DFT results

When calcium molybdenum selenide (CaMoSe4) [I4_1/a] is calculated with rMS-RPBEl, the mean electron mass is 0.74 electron masses.
We ran r2SCAN meta-GGA on orthorhombic Cr$_{2}$CN [Pmmn] and found that its density is 6.593 g/cm³ and its mean distance to the nearest neighbour is 2.022 Å.
We ran r2SCAN meta-GGA on orthorhombic Ge$_{2}$Si$_{2}$C [Imm2] and found that its longest distance from Si to its first shell of neighbours is 2.338 Å.
When trigonal Nb$_{2}$Mn intermetallic [P$\bar{3}$m1] is calculated with PBEsol+DMFT, the largest lasting moment of a d shell in the paramagnet is 0.327 μB, the largest instantaneous moment of a d shell is 2.049 μB and the mass enhancement of the quasiparticles is 1.294.